DFT results

wurtzite GaN with Zn on 8.33% of the cation sites and Zr on 8.33% of the cation sites ((0001) film at +2% biaxial strain, one quasi-random Ga40Zn4Zr4N48 cell) was studied in r²SCAN+rVV10, where its average Bader charge per Ga atom equals 1.65 e, its average Bader charge per Zn atom equals 1.11 e, its average Bader charge per Zr atom equals 2.31 e and its average Bader charge per N atom equals -1.66 e. Within r²SCAN+rVV10, wurtzite GaN co-doped with Zn (25% of cation sites) and Ge (25% of cation sites) (no applied stress, one SQS realization with cell contents Ga24Zn12Ge12N48) is found to have an average Bader charge per Ga atom of 1.67 e, an average Bader charge per Zn atom of 1.13 e, an average Bader charge per Ge atom of 2.06 e and an average Bader charge per N atom of -1.63 e. Ga-substituted Pbca Hf0.5Zr0.5O2 (antipolar orthorhombic), Ga/(all cations) = 12.5%, compensating O vacancy site fraction = 3.12% (-2% biaxial strain relative to the polar phase's (001) plane, lowest-energy orientation for this phase, one Hf14Zr14Ga4O62 SQS cell) was studied in r²SCAN+rVV10, where its average Bader charge per Ga atom equals 2.01 e, its average Bader charge per Hf atom equals 2.72 e, its average Bader charge per Zr atom equals 2.68 e and its average Bader charge per O atom equals -1.35 e. layered hexagonal GaN co-doped with 25 cat% Zn and 25 cat% Sn, held flat (no applied stress, one SQS realization with cell contents Ga24Zn12Sn12N48) was studied in r²SCAN+rVV10, where its average Bader charge per Ga atom equals 1.68 e, its average Bader charge per Zn atom equals 1.14 e, its average Bader charge per Sn atom equals 2.11 e and its average Bader charge per N atom equals -1.65 e. Within r²SCAN+rVV10, GaN in the NaCl (B1) structure containing 8.33% beryllium and 8.33% germanium on the metal sites (no applied stress, one SQS realization with cell contents Ga40Be4Ge4N48) is found to have an average Bader charge per Ga atom of 1.76 e, an average Bader charge per Ge atom of 2.14 e, an average Bader charge per Be atom of 1.73 e and an average Bader charge per N atom of -1.79 e. rock salt GaN with Li on 12.5% of the cation sites and Hf on 25% of the cation sites (stress-free, one quasi-random Ga30Hf12Li6N48 cell) was studied in r²SCAN+rVV10, where its average Bader charge per Ga atom equals 1.68 e, its average Bader charge per Li atom equals 0.89 e, its average Bader charge per Hf atom equals 2.44 e and its average Bader charge per N atom equals -1.77 e. Within r²SCAN+rVV10, antipolar orthorhombic (Pbca) ZrO2 with Ga on 6.25% of the cation sites and compensating vacancies on 1.56% of the O sites (clamped to the polar phase's (001) plane at 0% biaxial strain, in its own lowest orientation, one quasi-random Zr30Ga2O63 cell) is found to have an average Bader charge per Ga atom of 2.00 e, an average Bader charge per Zr atom of 2.69 e and an average Bader charge per O atom of -1.34 e.